DFT results

hydrogen–krypton neutral-atom pair in isolation, lowest electronic state found, positive when Kr carries the partial positive charge by scalar-relativistic r2SCAN => electric dipole moment at an internuclear distance of 0.6 Å 2.77 D, electric dipole moment at an internuclear distance of 0.7 Å 2.85 D, electric dipole moment at an internuclear distance of 0.8 Å 2.72 D, electric dipole moment at an internuclear distance of 0.9 Å 2.23 D, electric dipole moment at an internuclear distance of 1 Å 1.37 D, electric dipole moment at an internuclear distance of 1.1 Å 1.23 D